DFT results

crystal; space group; system; theory; remark; midgap formation energy [eV]
wurtzite GaP; P63mc, no. 186; Mn_Ga center, under the most favorable growth conditions for the defect; r²SCAN with HSE06 band edges; -; 0.54
Li2Ti6O13; C2/m; Ti on Li's site, in the growth that favours it most; r²SCAN with HSE06 band edges; -; -1.65
Zr3TiO8; I-42m, no. 121; Ti_Zr center, Wyckoff 4d, x = 0, y = 0.5, z = 0.25, most favourable chemical potentials for this defect; r²SCAN with HSE06 band edges; further charges may be stable; 0.17